InGa$_5$Al (space group P4/mmm) was studied in DFT-r2SCAN, where its mean Bader charge on indium atoms equals 0.23 e, its mean Bader charge on gallium atoms equals -0.20 e and its mean Bader charge on aluminum atoms equals 0.76 e.
Within DFT-r2SCAN, Sr$_2$Pd$_4$AgIn$_3$ (space group P-4m2) is found to have a mean Bader charge on strontium atoms of 1.44 e, a mean Bader charge on palladium atoms of -0.84 e, a mean Bader charge on silver atoms of -0.25 e and a mean Bader charge on indium atoms of 0.24 e.
Fe2TiO5 (space group Cmcm) was studied in r²SCAN+U, where its mean Bader charge on iron atoms equals 1.94 e, its mean Bader charge on titanium atoms equals 2.39 e and its mean Bader charge on oxygen atoms equals -1.25 e.
Dy3Ni13B2 (space group P6/mmm) was studied in DFT-r2SCAN, where its mean Bader charge on dysprosium atoms equals 1.60 e, its mean Bader charge on nickel atoms equals -0.32 e and its mean Bader charge on boron atoms equals -0.33 e.
Within r²SCAN+U, MoO(PO4) (space group Cc) is found to have a mean Bader charge on molybdenum atoms of 2.73 e, a mean Bader charge on phosphorus atoms of 3.90 e and a mean Bader charge on oxygen atoms of -1.33 e.
Sr$_3$Ca$_4$Mg (space group P4/mmm) was studied in DFT-r2SCAN, where its mean Bader charge on strontium atoms equals 0.81 e, its mean Bader charge on calcium atoms equals -0.13 e and its mean Bader charge on magnesium atoms equals -1.92 e.
Within r²SCAN+rVV10, C$_3$H$_7$ClFN (space group P2$_1$/c) is found to have a mean Bader charge on carbon atoms of 0.34 e, a mean Bader charge on hydrogen atoms of 0.22 e, a mean Bader charge on nitrogen atoms of -1.10 e, a mean Bader charge on chlorine atoms of -0.76 e and a mean Bader charge on fluorine atoms of -0.68 e.
Within r²SCAN+rVV10, Ca$_3$CeTh$_2$As$_6$ (space group C2/m) is found to have a mean Bader charge on calcium atoms of 1.45 e, a mean Bader charge on cerium atoms of 1.68 e, a mean Bader charge on thorium atoms of 2.01 e and a mean Bader charge on arsenic atoms of -1.67 e.
Y$_2$Cu$_2$Se (space group R-3m) was studied in DFT-r2SCAN, where its mean Bader charge on yttrium atoms equals 1.74 e, its mean Bader charge on copper atoms equals -0.97 e and its mean Bader charge on selenium atoms equals -1.55 e.
CsAlSi$_3$O$_8$ (space group P-1) was studied in DFT-r2SCAN, where its mean Bader charge on cesium atoms equals 0.91 e, its mean Bader charge on aluminum atoms equals 2.59 e, its mean Bader charge on silicon atoms equals 3.35 e and its mean Bader charge on oxygen atoms equals -1.69 e.
Within DFT-r2SCAN, TiNiRhSn (space group I-4m2) is found to have a mean Bader charge on titanium atoms of 1.41 e, a mean Bader charge on nickel atoms of -0.39 e, a mean Bader charge on rhodium atoms of -1.17 e and a mean Bader charge on tin atoms of 0.15 e.
α-sodium cobalt phosphate was studied in r²SCAN+U, where its mean Bader charge on sodium atoms equals 0.89 e, its mean Bader charge on cobalt atoms equals 1.47 e, its mean Bader charge on phosphorus atoms equals 3.86 e and its mean Bader charge on oxygen atoms equals -1.56 e.